{"compound": "MgSnSi2O6", "system": "neutral Mg-on-Si antisite in a sheet, 30-atom cell", "method": "SCAN+rVV10", "remark": "doubtful", "electron affinity [eV]": 4.37}
{"compound": "CrRb₃H₆(110) slab", "space_group": "Fm3̄m", "system": "d_slab = 6.2 Å", "method": "PBEsol", "electron affinity [eV]": 1.34}
{"compound": "HgPb₂S₂I₂(010) slab", "space_group": "C2/m", "system": "d_slab = 11.1 Å", "method": "r2SCAN", "electron affinity [eV]": 3.52}
{"compound": "barium trisulfide (BaS₃)", "space_group": "Aea2", "system": "(100) face, d_slab = 10.3 Å", "method": "HSE06", "electron affinity [eV]": 2.71}